With DFT (r2SCAN), we obtain for the Cr-Mn-Al compound CrMn₆Al₅ in Cmmm, #65 a maximum ρλ over the transport axes of 33.3 ×10⁻¹⁶ Ω m².
Calculations on the Zr-Ti-In compound ZrTi₄In₃ in P4/mmm, #123 with DFT (r2SCAN) yield a maximum ρλ over the transport axes of 82.5 ×10⁻¹⁶ Ω m².
With DFT (r2SCAN), we obtain for MgZr2Ga9 in P4/mmm a maximum ρλ over the transport axes of 12.9 ×10⁻¹⁶ Ω m².
With DFT (r2SCAN), we obtain for AgZn2 in C2/m a maximum ρλ over the transport axes of 10.8 ×10⁻¹⁶ Ω m².
With DFT (r2SCAN), we obtain for the Ca-Pd-Ga compound Ca₂PdGa₃ in Cm, #8 a maximum ρλ over the transport axes of 34.5 ×10⁻¹⁶ Ω m².
Calculations on MgMnAs (magnesium manganese arsenide) in P4/nmm, #129 with DFT (r2SCAN) yield a maximum ρλ over the transport axes of 44.1 ×10⁻¹⁶ Ω m².
With DFT (r2SCAN), we obtain for GaV₄PN₂ in P6̄m2, #187 a maximum ρλ over the transport axes of 47.9 ×10⁻¹⁶ Ω m².
Calculations on Sr₂FeHfO₆ (strontium iron hafnium oxide) in P4/mmm, #123 with r2SCAN+U yield a maximum ρλ over the transport axes of 102 ×10⁻¹⁶ Ω m² and a charge-current spin polarization Pj of 100 %.
With DFT (r2SCAN), we obtain for Ca5Ga4 in C2/m a maximum ρλ over the transport axes of 45.6 ×10⁻¹⁶ Ω m².
With DFT (r2SCAN), we obtain for the Cu-Zn-Al compound CuZn₄Al in Fmmm, #69 a maximum ρλ over the transport axes of 16.0 ×10⁻¹⁶ Ω m².
Calculations on CoAs in Pnma with DFT (r2SCAN) yield a maximum ρλ over the transport axes of 21.1 ×10⁻¹⁶ Ω m² and a charge-current spin polarization Pj of 37 %.
Calculations on the Hf-Ti-Al compound HfTi₅Al₃ in P6₃/mcm, #193 with DFT (r2SCAN) yield a maximum ρλ over the transport axes of 28.2 ×10⁻¹⁶ Ω m².
With DFT (r2SCAN), we obtain for the Hf-Mn-Al compound HfMn₆Al₆ in Imm2, #44 a maximum ρλ over the transport axes of 50.2 ×10⁻¹⁶ Ω m².
Calculations on the La-Sc-Ag compound La₅Sc₄Ag₄ in I4/m, #87 with DFT (r2SCAN) yield a maximum ρλ over the transport axes of 38.4 ×10⁻¹⁶ Ω m² and a charge-current spin polarization Pj of 2 %.
Calculations on the Zr-Ti-Zn compound Zr₄TiZn₃ in P4/mmm, #123 with DFT (r2SCAN) yield a maximum ρλ over the transport axes of 36.9 ×10⁻¹⁶ Ω m².
Calculations on Th₂CH₂ in P3̄m1, #164 with DFT (r2SCAN) yield a maximum ρλ over the transport axes of 25.2 ×10⁻¹⁶ Ω m².
Calculations on the Ba-Au-In compound BaAu₄In₆ in P6̄m2, #187 with DFT (r2SCAN) yield a maximum ρλ over the transport axes of 23.3 ×10⁻¹⁶ Ω m².
With DFT (r2SCAN), we obtain for TaGeSi in P4/nmm, #129 a maximum ρλ over the transport axes of 26.2 ×10⁻¹⁶ Ω m².
With DFT (r2SCAN), we obtain for CoSnAs in Pmn21 a maximum ρλ over the transport axes of 18.3 ×10⁻¹⁶ Ω m².
Calculations on the Sr-Mg-Pt compound Sr₂MgPt₂ in Immm, #71 with DFT (r2SCAN) yield a maximum ρλ over the transport axes of 24.9 ×10⁻¹⁶ Ω m².
With DFT (r2SCAN), we obtain for Sc₂ZrSnB (scandium zirconium tin boride) in P4/mmm, #123 a maximum ρλ over the transport axes of 24.6 ×10⁻¹⁶ Ω m².
With DFT (r2SCAN), we obtain for CaPd2Zn4 in P42/mnm a maximum ρλ over the transport axes of 15.0 ×10⁻¹⁶ Ω m².
Calculations on the Ti-Rh-Zn compound Ti₃Rh₂Zn₃ in P6̄2m, #189 with DFT (r2SCAN) yield a maximum ρλ over the transport axes of 19.6 ×10⁻¹⁶ Ω m².
Calculations on Co₆BP in C2, #5 with DFT (r2SCAN) yield a maximum ρλ over the transport axes of 31.6 ×10⁻¹⁶ Ω m² and a charge-current spin polarization Pj of 81 %.
Calculations on the Ti-Ta-Nb compound Ti₅Ta₂Nb₅ in C2/m, #12 with DFT (r2SCAN) yield a maximum ρλ over the transport axes of 14.0 ×10⁻¹⁶ Ω m².
Calculations on the La-Rh-Ag compound La₂RhAg in R3m, #160 with DFT (r2SCAN) yield a maximum ρλ over the transport axes of 35.8 ×10⁻¹⁶ Ω m².
With DFT (r2SCAN), we obtain for Pt₅SnSi (platinum tin silicide) in P4/mmm, #123 a maximum ρλ over the transport axes of 45.5 ×10⁻¹⁶ Ω m².
With DFT (r2SCAN), we obtain for the Ta-Nb-W compound TaNb₅W₄ in P4/mmm, #123 a maximum ρλ over the transport axes of 10.1 ×10⁻¹⁶ Ω m².
Calculations on the La-Ag compound LaAg₅ in P6/mmm, #191 with DFT (r2SCAN) yield a maximum ρλ over the transport axes of 22.4 ×10⁻¹⁶ Ω m².
Calculations on the Ba-Ir-Sn compound BaIrSn in P2₁/c, #14 with DFT (r2SCAN) yield a maximum ρλ over the transport axes of 62.6 ×10⁻¹⁶ Ω m².
With DFT (r2SCAN), we obtain for Ba2GaSn4 in P21/m a maximum ρλ over the transport axes of 115 ×10⁻¹⁶ Ω m².
With r2SCAN+rVV10, we obtain for Y₂RhTe (yttrium rhodium telluride) in R3m, #160 a maximum ρλ over the transport axes of 31.7 ×10⁻¹⁶ Ω m².